Simulation summary

Q: What does DFT (LDA) give for the LaAlGe(110) surface (I41md) (7.6 Å thin film)?
A: The DOS within ~0.2 eV of EF is 0.504 states/eV per atom.

Q: What does vdW-DF give for the Ag2CuSn(100) surface (Pmn21) (6.9 Å thin film) (remark: doubtful)?
A: The DOS within ~0.2 eV of EF is 0.310 states/eV per atom.

Q: What does LDA+SOC give for the (11-20) surface of VGe2Sb (R3m) (5.5 Å film)?
A: The DOS within ~0.2 eV of EF is 0.530 states/eV per atom.

Q: What does PBE+D3(BJ) give for an isolated sheet of SnSeTe (P3m1) (thickness of 4 layers)?
A: The DOS within ~0.2 eV of EF is 0.401 states/eV per atom.

Task: estimate the DFT (PBEsol) result for the TiNbN2(001) surface (I41/amd) (6.4 Å thin film).
Answer: DOS within ~0.2 eV of EF 0.504 states/eV per atom

Q: What does DFT (PBE) give for the (11-20) surface of HfZr (P-6m2) (4.8 Å film)?
A: The DOS within ~0.2 eV of EF is 1.291 states/eV per atom.

Q: What does DFT (PBE) give for the (110) surface of NiCoPtAl3 (P4mm) (6.1 Å film)?
A: The DOS within ~0.2 eV of EF is 0.609 states/eV per atom.

When Ni (Fm-3m) is measured, the ordered moment is 0.6 μB (fcc, for Ni, 0 K, neutron diffraction).
Q: What does DFT (PBE) give for γ-Ni?
A: The DOS within ~0.2 eV of EF is 1.609 states/eV per atom, the average band velocity magnitude at EF is 2.945 10⁵ m/s, the spin polarization near EF is -79.35 % and the maximum spin magnetic moment on a single atom is 0.676 μ_B.

Q: What does DFT (PBE) give for the (111) surface of Ag (Fm-3m) (9.6 Å film)?
A: The DOS within ~0.2 eV of EF is 0.309 states/eV per atom.

Q: What does DFT (PBEsol) give for the (11-20) surface of yuanjiangite (AuSn) (4.3 Å thin film)?
A: The DOS within ~0.2 eV of EF is 0.433 states/eV per atom.

Q: What does DFT (LDA) give for an isolated sheet of 2H-NbS2 (thickness of 4 layers)?
A: The DOS within ~0.2 eV of EF is 0.857 states/eV per atom.

Q: What does DFT (PBE) give for the Hf3CN2(10-10) surface (P-3m1) (11.2 Å thin film)?
A: The DOS within ~0.2 eV of EF is 0.256 states/eV per atom.

Task: estimate the PBE+D3(BJ) result for Si2CGe (P63mc).
Answer: DOS within ~0.2 eV of EF 0.230 states/eV per atom

Q: What does DFT (PBE) give for a slab model of the (11-20) surface of Bi (thickness ~14 Å, Sn replacing the outermost Bi atoms)?
A: The DOS within ~0.2 eV of EF is 0.488 states/eV per atom.

Q: What does DFT (LDA) give for the (010) surface of Co9Cu (Amm2) (6.3 Å film)?
A: The DOS within ~0.2 eV of EF is 1.237 states/eV per atom, the spin polarization near EF is -79.07 % and the maximum spin magnetic moment on a single atom is 1.850 μ_B.

Q: What does rev-vdW-DF2 give for an isolated sheet of NbSe2 (P63/mmc) (thickness of 2 layers)?
A: The DOS within ~0.2 eV of EF is 0.752 states/eV per atom.

Task: estimate the DFT (PBEsol) result for the Pd2Si(10-10) surface (P-62m) (5.6 Å thin film) (remark: doubtful).
Answer: DOS within ~0.2 eV of EF 0.316 states/eV per atom

Q: What does RPBE give for Sn (P63/mmc) (remark: doubtful)?
A: The DOS within ~0.2 eV of EF is 0.041 states/eV per atom.

Task: estimate the RPBE result for the (11-20) surface of MoP (P-6m2) (6.5 Å film).
Answer: DOS within ~0.2 eV of EF 0.758 states/eV per atom

Q: What does DFT (PBEsol) give for the Pd(111) surface (Fm-3m) (13.4 Å thin film)?
A: The DOS within ~0.2 eV of EF is 2.196 states/eV per atom.

Q: What does DFT (PBEsol) give for TiAu3 (I4/mmm)?
A: The DOS within ~0.2 eV of EF is 0.771 states/eV per atom, the average band velocity magnitude at EF is 3.480 10⁵ m/s, the spin polarization near EF is 7.40 % and the maximum spin magnetic moment on a single atom is 0.225 μ_B.

Q: What does DFT (PBE) give for the HfNiSi2(100) surface (Pmn21) (5.7 Å thin film)?
A: The DOS within ~0.2 eV of EF is 0.595 states/eV per atom.

Task: estimate the DFT (r2SCAN) result for the Co6MoSi6(10-11) surface (P6/mmm) (11.0 Å thin film).
Answer: DOS within ~0.2 eV of EF 0.661 states/eV per atom

Q: What does DFT (r2SCAN) give for the (10-10) surface of Hf2CO (R-3m) (5.6 Å film)?
A: The DOS within ~0.2 eV of EF is 0.400 states/eV per atom.